Simulation summary

| compound | case | theory | remark | largest Δr(C–N) upon adsorption [Å] |
|---|---|---|---|---|
| Ta(NtBu)(NEt2)3 adsorbed on bare Ti(0001) | not dissociated, surface concentration 0.64E14 cm-2 | r2SCAN+rVV10 | the slab's magnetism is unchecked; the slab's magnetism is probably much exaggerated; at best metastable, as a reacted form is lower in r2SCAN+rVV10 | 0.057 |